DFT results

With HSE06, we obtain for Br6OSi2 (Pa-3) a net magnetization of 0.00 μ_B/atom. With r2SCAN, we obtain for Ca3GaO (Pm-3m) a net magnetization of 0.00 μ_B/atom. Calculations on Pb2HfTiO6 (P21/c) with r2SCAN yield a net magnetization of 0.00 μ_B/atom. Calculations on C3ReW2 (R32) with r2SCAN yield a net magnetization of 0.00 μ_B/atom.